| crystal | theory | remark | activation energy (Ea) relative to the adsorbed reactant state [eV] |
|---|---|---|---|
| scission of surface-bound CH3C(C)C(CC)CHCHCC into surface-bound CH3C(C)C(C)CHCHCC and a carbon adatom on Ru(0001) | optB88-vdW//rev-vdW-DF2 | the same calculation in rev-vdW-DF2 missed its lab check | 0.87 |